DFT results

Ti2CN (space group I41/amd), O trapped at a vacancy of N
functional: RPBE on rescaled r2SCAN geometries
remark: not checked against measurements; the lowest interstitial has a host atom off its site, which may take a high barrier to reach; in the undisturbed crystal it would dissolve less, bind to vacancies much more strongly and perhaps move faster
log₁₀ c<sub>v</sub> for 50% O trapping at 100 °C (c<sub>v</sub> in vacancies per host atom): -65.1
log₁₀ c<sub>v</sub> for 50% O trapping at 400 °C (c<sub>v</sub> in vacancies per host atom): -36.0
log₁₀ c<sub>v</sub> for 50% O trapping at 800 °C (c<sub>v</sub> in vacancies per host atom): -22.5

Re (space group P6<sub>3</sub>/mmc, no. 194), O at a vacancy trap site
functional: r2SCAN+rVV10 on rescaled r2SCAN geometries
remark: not checked against measurements
log₁₀ c<sub>v</sub> for 50% O trapping at 100 °C (c<sub>v</sub> in vacancies per host atom): -30.3
log₁₀ c<sub>v</sub> for 50% O trapping at 400 °C (c<sub>v</sub> in vacancies per host atom): -17.0
log₁₀ c<sub>v</sub> for 50% O trapping at 800 °C (c<sub>v</sub> in vacancies per host atom): -10.8

Al1 C1 V2 (space group P6<sub>3</sub>/mmc, no. 194), bound O–vacancy pair, with the vacancy on the C site,
functional: r2SCAN meta-GGA
remark: not checked against measurements
log₁₀ c<sub>v</sub> for 50% O trapping at 100 °C (c<sub>v</sub> in vacancies per host atom): -18.2
log₁₀ c<sub>v</sub> for 50% O trapping at 400 °C (c<sub>v</sub> in vacancies per host atom): -10.4
log₁₀ c<sub>v</sub> for 50% O trapping at 800 °C (c<sub>v</sub> in vacancies per host atom): -6.8

N1 W1 (space group Pm-3m, no. 221), bound O–vacancy pair, with the vacancy on the N site,
functional: r2SCAN+rVV10 on rescaled r2SCAN geometries
remark: not checked against measurements; the lowest interstitial has a host atom off its site, which may take a high barrier to reach; in the undisturbed crystal it would dissolve less, bind to vacancies much more strongly and perhaps move faster
log₁₀ c<sub>v</sub> for 50% O trapping at 100 °C (c<sub>v</sub> in vacancies per host atom): -42.3
log₁₀ c<sub>v</sub> for 50% O trapping at 400 °C (c<sub>v</sub> in vacancies per host atom): -23.3
log₁₀ c<sub>v</sub> for 50% O trapping at 800 °C (c<sub>v</sub> in vacancies per host atom): -14.5